- rock-salt CaSe: DFT (LDA) CBM effective mass 0.39 m_0
- tetragonal perovskite PbTiO3: DFT (LDA) (remark: doubtful) CBM effective mass 0.71 m_0
- gamma-P3N5 [Imm2], -1.2% biaxial strain in the (001) plane: PBE+D3(BJ) CBM effective mass 0.94 m_0
- In4AlP5 [#160]: DFT-r2SCAN CBM effective mass 0.10 m_0
- In2SeS [#187]: PBE+D3 CBM effective mass 0.10 m_0
- Sc3InN4 [#215], -1% biaxial strain parallel to (111): rev-vdW-DF2 CBM effective mass 0.32 m_0
- CuGa2Al3O8 [P1]: DFT-PBEsol CBM effective mass 0.60 m_0
- Li2AgAlN2 [#31]: DFT-PBE CBM effective mass 0.32 m_0
- HfZr2TiO8 [#3], +1.5% shear deformation between [010] and [001]: PBEsol+U CBM effective mass 0.81 m_0
- Mg4SnSe4Te [R3m]: DFT-PBE CBM effective mass 0.26 m_0
- Cd2ZnSeTe2 [#44], (100) plane strained biaxially by +3%, remaining dimensions unchanged: DFT-PBE (remark: doubtful: the gap is so narrow that the bands may be inverted) CBM effective mass 0.04 m_0
- W4S5Se3 [#156], -1% biaxial strain parallel to (0001): DFT-PBE CBM effective mass 0.51 m_0
- monoclinic Li2CO3, -1.5% biaxial strain parallel to (100): DFT-PBEsol CBM effective mass 1.78 m_0
- Ge3SeTe2 [#12]: BLYP (remark: doubtful) CBM effective mass 0.08 m_0
- Ge3Si7 [#44], -1.5% biaxial strain parallel to (001): DFT-PBE CBM effective mass 0.25 m_0
- NaTaO3 [#148]: DFT-PBEsol CBM effective mass 1.91 m_0
- Sr2TiGeO6 [#225]: PBEsol+U (remark: doubtful) CBM effective mass 1.55 m_0
- defect chalcopyrite ZnGa2Te4: DFT-PBE CBM effective mass 0.11 m_0
- Sb2SSeI2, 2D slab, isotropic in-plane strain of -1.5%: PBE+D3 (remark: doubtful) CBM effective mass 0.49 m_0
- GaBP2 [#115]: PW91 CBM effective mass 0.26 m_0
- BaMg2P2 [#164], +1.5% biaxial strain parallel to (0001): DFT-PBEsol CBM effective mass 0.38 m_0
- CrCl3, sheet: DFT (LDA) CBM effective mass 2.83 m_0
- monoclinic Na2CO3, (100) plane strained biaxially by +3.6%, remaining dimensions unchanged: revPBE+D3(BJ) CBM effective mass 0.63 m_0
- KBiHf2O6 [Pmm2], -1.5% uniaxial strain along [010]: DFT-r2SCAN (remark: doubtful) CBM effective mass 1.24 m_0
- orthorhombic LiGaSe2: DFT-PBEsol CBM effective mass 0.24 m_0
- bütschliite K2CaC2O6, -1.5% biaxial strain parallel to (0001): SCAN CBM effective mass 0.77 m_0
- YAgSTe [#25], -1% biaxial strain parallel to (001): DFT-PBEsol (remark: doubtful: the gap is so narrow that the bands may be inverted) CBM effective mass 0.58 m_0
- tetragonal LiH2N: DFT-PBEsol CBM effective mass 0.55 m_0
- ZnHgS2 [#115]: DFT-PBEsol CBM effective mass 0.07 m_0
- Sc3YAl2N6 [#25]: DFT-r2SCAN (remark: doubtful) CBM effective mass 0.34 m_0
- HfPtSe4 [#10]: r²SCAN+rVV10 (remark: doubtful: the gap is so narrow that the bands may be inverted) CBM effective mass 0.45 m_0
- Sc2InGaO6 [#146], (0001) plane strained biaxially by -2.25%, remaining dimensions unchanged: DFT-PBE CBM effective mass 0.52 m_0